trigonal AlSiTe₃ in #162 by r2SCAN+rVV10 → mean on site force constant (Al) 79 N/m, mean on site force constant (Si) 217 N/m, mean on site force constant (Te) 106 N/m
pyrite-type lead dioxide in #205, free carriers (electrons) by r2SCAN with spin–orbit coupling (remark: The undoped crystal's own electrons and holes change the coefficient by 10 μV/K or more up to 10¹⁹ per cm³ at 300 K, up to 10²⁰ at 600 K and up to 10²⁰ at 900 K, and the second set's often at heavier doping and lower temperature too. Those values, of which some even have their sign reversed, hang on the overlap, and on giving electrons and holes the same relaxation time. r2SCAN can close a real gap. HSE06 gives these bands no gap) → Seebeck coefficient at 600 K (doping 1e+18 per cm³) -23 μV/K, Seebeck coefficient at 600 K (doping 1e+19 per cm³) -25 μV/K, Seebeck coefficient at 600 K (doping 1e+20 per cm³) -49 μV/K